ZnSi64 in No. 215, at 600 K / DFT-r2SCAN / phonon frequency below which 50% of the heat is carried 67 1/cm / phonon frequency below which 90% of the heat is carried 217 1/cm
GeSiS3 in No. 14, at 600 K / r2SCAN+rVV10 / phonon frequency below which 50% of the heat is carried 36 1/cm / phonon frequency below which 90% of the heat is carried 253 1/cm
NaScS2 in R-3m, at 300 K / DFT-r2SCAN / phonon frequency below which 50% of the heat is carried 112 1/cm / phonon frequency below which 90% of the heat is carried 254 1/cm
Ca5Al2Si2N8 in No. 60, at 600 K / DFT-r2SCAN / phonon frequency below which 50% of the heat is carried 73 1/cm / phonon frequency below which 90% of the heat is carried 378 1/cm